Formula; Space group; System; Functional; Remark; Highest Γ-point phonon frequency [cm^-1]
CaZr₂TeO₈; Cmmm; -1.5% biaxial strain in the (001) plane; HSEsol; without LO-TO splitting; 858